{"formula": "Ba3ZrTi2O9", "sg": "Pmm2", "case": "-1.6% uniaxial strain along [010]", "xc": "PET-OMat-S (machine-learned potential)", "mean atomic volume [A^3/atom]": 14.0}